Simulation summary

reaction Rh(EtCp)* + H* → Rh* + EtCpH* on Rh(100), EtCpH: 1-ethylcyclopentadiene; r2SCAN+rVV10//rev-vdW-DF2 (remark: the same calculation in rev-vdW-DF2 missed its lab check; the path may rise further; only an estimate, as no saddle converged); activation barrier from the separately adsorbed reactants: 1.96 eV